Computed values

## Tl5Cu14Se10 in #12
r2SCAN results
formation energy from the elements: -0.26 eV atom⁻¹

## CaSc2Pd4Zn in R-3m
r2SCAN results
Sc 3d orbital occupancy per atom: 1.7
Sc 3d-band center vs. EF (occupied states): -2.53 eV
Pd 4d orbital occupancy per atom: 9.4
Pd 4d-band center vs. EF (occupied states): -3.41 eV
Zn 3d orbital occupancy per atom: 10
Zn 3d-band center vs. EF (occupied states): -7.32 eV

## Ca2Pd4Ge3Bi in #115
r2SCAN results
Bi 6s orbital occupancy per atom: 1.7
Bi 6s-band center vs. EF (occupied states): -11.31 eV
Bi 6p orbital occupancy per atom: 3.4
Bi 6p-band center vs. EF (occupied states): -3.53 eV

## CuZnP2O7 in #2
r2SCAN results
bulk modulus: 126 GPa

## TbPtSn in #62
r2SCAN results
Bader volume averaged over Tb sites: 17.2 Å3
Bader volume averaged over Pt sites: 27.0 Å3
Bader volume averaged over Sn sites: 21.5 Å3

## Ca2PdPtGe4 in #38
r2SCAN results
formation energy from the elements: -0.67 eV atom⁻¹

## YNiIrGe2 in #119
HSE06 results
calculated energy gap: 0.00 eV

## MoNiAu2 in #99
r2SCAN results
first-neighbor distance r(Mo–Ni): 2.56 Å
first-neighbor distance r(Ni–Au): 2.71 Å
shortest Au–Au distance: 2.77 Å

## CaCdP2O7 in P-1
r2SCAN results
density-of-states mass of conduction electrons: 0.53 m₀
conduction-band effective DOS at 300 K: 9.6e+18 per cm³
ΔE to next CB: 2.05 eV
effective hole mass: 4.8 m₀
hole DOS effective mass: 4.8 m₀
valence band effective density of states Nv at 300 K: 2.7e+20 per cm³

## Ca4MgRu in #15
r2SCAN results
largest local spin moment inside an integration sphere: 0.87 μB

## ilmenite-type LiTaO3
HSE06 results
calculated energy gap: 6.10 eV
experiment: LiTaO3 (R3c): band gap 4.7 eV

## Mg5RhPd4 in #123
r2SCAN results
C_abs/V of a small sphere in water (400–700 nm): 27 μm²/μm³
C_abs/V of a small sphere in water (700–1350 nm): 4.1 μm²/μm³